Calculated properties

PET-OMAD-S (machine-learned potential) gives tetragonal Pt₄W (I4/m) ((110) plane strained biaxially by +2.4%) a volume of 15.3 Å³ per atom.
SevenNet-0 (machine-learned potential) gives orthorhombic CFN₂Nd (Cmcm) a shear modulus (Hill average) of 34.26 GPa, a Young's modulus (Hill average) of 89.98 GPa, a Poisson's ratio (Hill average) of 0.313, a longitudinal speed of sound in a polycrystal of 4.923 km/s, a transverse speed of sound in a polycrystal of 2.567 km/s and an elastic Debye temperature of 363.8 K.
MS2 predicts that tetragonal HfO₄Sn (P4̄m2) (at 3 GPa) has a computed band gap of 2.26 eV.
PET-OMAD-S (machine-learned potential) gives trigonal AsLu₂Te (P3m1) a bulk modulus of 57 GPa.